hexagonal NpAlGa (P6/mmm, hexagonal), +3.6% biaxial strain in the (0001) plane, other dimensions held by GGA-PBEsol -> net magnetization 1.26 μ_B/atom
trigonal Ta2MnS2Se4 (P3m1, trigonal) by GGA-PBEsol -> net magnetization 0.30 μ_B/atom
tetragonal PdNi2Zn (P4/mmm, tetragonal), on the lattice of PdNi2Al by r2SCAN meta-GGA -> net magnetization 0.33 μ_B/atom
IrCo5Ni4 (P3m1), at 7.5 GPa by GGA-PBEsol -> net magnetization 1.09 μ_B/atom
cubic iron monoaluminide (Pm-3m, cubic), +4.5% shear strain between [001] and [110] by r²SCAN+SOC -> net magnetization 0.41 μ_B/atom
tetragonal TiPdHg2 (P4/mmm, tetragonal) by TPSS (remark: not the ground state) -> net magnetization 0.42 μ_B/atom
monoclinic Na2AuCoO4 (Pm, monoclinic), +2% biaxial strain in the (100) plane, other dimensions held by r2SCAN meta-GGA -> net magnetization 0.00 μ_B/atom
hexagonal FePdS2 (P-6m2, hexagonal), -2% uniaxial strain along [0001] by r2SCAN meta-GGA -> net magnetization 0.62 μ_B/atom
T-phase BFO, +2.4% uniaxial strain along [110] by MN15-L -> net magnetization 0.00 μ_B/atom; vs expt.: BiFeO3 (perovskite): saturation moment per atom 0.01 μB (in a saturating field, 5 K, weak ferromagnetism of canted antiferromagnet, epitaxial film, SQUID magnetometry)
orthorhombic Zr2FeRh (Cmmm, orthorhombic) by GGA-PBEsol -> net magnetization 0.18 μ_B/atom
tetragonal Fe3Pt2Pd3 (P-4m2, tetragonal), +1.5% biaxial strain in the (001) plane by GGA-PBEsol -> net magnetization 1.33 μ_B/atom
monoclinic BaGd2S3 (C2/m, monoclinic), on the lattice of BaGd2Se3 by HISS -> net magnetization 0.00 μ_B/atom
cubic MoMn2Ga (Fm-3m, cubic) by WC (remark: doubtful) -> net magnetization 1.17 μ_B/atom
LaMnAl6 (P4/mmm), spins ferromagnetic by GGA-PBEsol -> net magnetization 0.31 μ_B/atom
MgV5O12 (C2), +2% uniaxial strain along [100] by GGA-PBEsol -> net magnetization 0.17 μ_B/atom
HfMn3Ga8 (P3m1), at 3 GPa by GGA-PBEsol -> net magnetization 0.77 μ_B/atom
monoclinic Ni5Ge (C2/m, monoclinic), +2% biaxial strain in the (100) plane by GGA-PBEsol -> net magnetization 0.09 μ_B/atom
tetragonal CoPtNi2Ag4 (I4mm, tetragonal) by MS-B86bl -> net magnetization 0.38 μ_B/atom
Fe14AlGa (Cmmm) by HSE12 -> net magnetization 2.40 μ_B/atom
monoclinic TiZrVTe6 (Cm, monoclinic) by HSE06 hybrid DFT -> net magnetization 0.20 μ_B/atom
hexagonal gadolinium scandium oxide (P6_3/mmc, hexagonal) by TPSSh -> net magnetization 1.40 μ_B/atom
monoclinic Fe5Ni4Si3 (C2/m, monoclinic) by r2SCAN meta-GGA -> net magnetization 1.01 μ_B/atom
orthorhombic Hf2TiCrN4 (Pmm2, orthorhombic), +1.6% biaxial strain in the (100) plane, other dimensions held by r2SCAN meta-GGA -> net magnetization 0.29 μ_B/atom
tetragonal RhCo4 (I4/m, tetragonal) by GGA-PBEsol -> net magnetization 1.49 μ_B/atom